Task: estimate the r²SCAN result for C1 N3 Th4 (space group Pm-3m).
Answer: net spin moment 0.0 Bohr magnetons per atom

Q: What does r²SCAN give for O2 Pt1 Y2 (space group P-3m1)?
A: The net spin moment is 0.0 Bohr magnetons per atom.

Task: estimate the r2SCAN+rVV10 result for Cs1 Na1 S1 (space group P4/nmm).
Answer: net spin moment 0.0 Bohr magnetons per atom

Q: What does r2SCAN+rVV10 give for Rb2BiCl4F (space group Cmcm)?
A: The net spin moment is 0.0 Bohr magnetons per atom.

Q: What does r2SCAN+rVV10 give for Ba1 H1 Sn2 (space group P3m1)?
A: The net spin moment is 0.0 Bohr magnetons per atom.

Q: What does r²SCAN give for C4 Ni1 Sc3 (space group Immm)?
A: The net spin moment is 0.0 Bohr magnetons per atom.

Task: estimate the r²SCAN result for F11 S8 Sm9 (space group Imm2) (remark: 4f moments left out).
Answer: net spin moment 0.0 Bohr magnetons per atom

Q: What does r²SCAN give for Fe1 Pr1 Si3 (space group I4mm) (remark: 4f moments left out)?
A: The net spin moment is 0.0 Bohr magnetons per atom.